DFT results

A neutral Se vacancy (site 2 of 2) in Y4GaTeSe2 (space group P2/m) (32-atom cell) was studied in DFT-PBEsol, where its density of states within about 0.4 eV of the Fermi level equals 0.447 states/eV per atom. NbCo5PtAl (space group Amm2) was studied in DFT-PBEsol, where its density of states within about 0.4 eV of the Fermi level equals 1.187 states/eV per atom, its spin polarisation near the Fermi level equals -38.94 % and its largest spin moment on one atom equals 1.096 μB. La2Cu2O5 (space group Pbam) was studied in optB88-vdW, where its density of states within about 0.4 eV of the Fermi level equals 0.246 states/eV per atom. Within DFT-r2SCAN, Co4Rh3 (space group No. 44) is found to have a density of states within about 0.4 eV of the Fermi level of 0.954 states/eV per atom, a spin polarisation near the Fermi level of -45.33 % and a largest spin moment on one atom of 2.225 μB.